Simulation summary

| compound | space group | system | lab value | functional | remark | mean electron mass [electron masses] |
|---|---|---|---|---|---|---|
| Ga2AlAs3 | Cm | -1.5% uniaxial strain along [100] | - | PW91 | - | 0.04 |
| YInAlN3 | P3m1 | -3% biaxial strain in the (0001) plane | - | WC | - | 0.42 |
| Ga2Al2AsP3 | Fmm2 | -1% uniaxial strain along [010] | - | rSCAN | - | 0.37 |
| PbGeI4 | C2/m | - | - | DFT (PBE) | - | 0.47 |
| Ge2Si3 | C2/m | +2.4% biaxial strain in the (001) plane | - | LAK | - | 0.27 |
| titanium dioxide(B) | C2/m | -3% biaxial strain in the (001) plane | unstrained TiO2 (anatase, I41/amd): electron mass = 1 m_e (approximate) | DFT (LDA) | - | 1.68 |
| CaPbTi2O5Se | Amm2 | - | - | DFT (PBE) | doubtful | 0.96 |
| CdPbSSe | R3m | - | - | DFT (PBE) | - | 0.22 |
| GeSiO4 | P321 | at 9 GPa | - | SCAN | - | 0.52 |
| ZnSiO3 | Ibam | - | - | DFT (LDA) | - | 0.45 |
| CdZn2Sc2O6 | R3m | - | - | DFT (PBE) | - | 0.34 |
| SnGeO2 | Pmc21 | - | - | rev-vdW-DF2 | - | 0.41 |
| YAgSe2 | P212121 | - | - | DFT (r2SCAN) | - | 0.75 |
| WMo3S2Se6 | Cm | -1.5% biaxial strain in the (100) plane | - | GFN1-xTB (tight binding) | doubtful: it relaxed to a cell whose proportions differ from the given one's by over 8% | 0.88 |
| Cs2ClBr | P4/mmm | +1.5% biaxial strain in the (001) plane | - | PBEsol+D3(BJ) | - | 0.48 |
| Li2SrSnS4 | I-42m | - | - | DFT (r2SCAN) | - | 0.67 |
| GeHfO4 | F-43m | - | - | PBE+U | - | 0.74 |
| 2H-tungsten diselenide | - | +3% shear strain between [1-100] and [0001] | - | DFT (PBEsol) | doubtful | 0.44 |
| HfZrCl8 | P-1 | -2.4% biaxial strain in the (100) plane | - | optB88-vdW | doubtful | 4.52 |
| Ge4SSeTe2 | Pm | - | - | DFT (LDA) | doubtful: the gap is so narrow that the bands may be inverted | 0.31 |
| calcium carbonate | Pnma | -1.6% biaxial strain in the (001) plane | - | DFT (r2SCAN) | - | 1.26 |
| NaLaHfZrO6 | F-43m | on the lattice of NaLaHfTiO6 | - | LAK | doubtful | 2.10 |
| CaZn2CdO4 | Pm | - | - | DFT (PBEsol) | - | 0.17 |
| Mg3ZnO4 | Pm-3m | +0.75% shear strain between [001] and [110] | - | DFT (PBE) | - | 0.26 |
| 4H-zinc sulfide | - | +0.8% biaxial strain in the (10-10) plane | unstrained ZnS (phase not stated): electron mass = 0.28 m_e (at Γ) | DFT (LDA) | - | 0.17 |
| Sc2GaAlN4 | Imm2 | +1.5% uniaxial strain along [010], other dimensions held | - | DFT (PBEsol) | doubtful | 0.27 |
| SnMgO2 | P4mm | - | - | DFT (PBEsol) | - | 0.49 |
| Ge4SSe3 | Pm | +2.4% biaxial strain in the (001) plane | - | DFT (LDA) | - | 0.26 |
| scandium aluminate | C2/m | - | - | DFT (PBEsol) | - | 1.31 |
| Ge3SnZr2O9 | Cmmm | at 12 GPa | - | DFT (r2SCAN) | - | 0.40 |
| HfZrSi2O8 | I-4m2 | - | - | DFT (r2SCAN) | - | 2.17 |
| Tl2ClBr | P4/mmm | - | - | r²SCAN+rVV10 | - | 0.34 |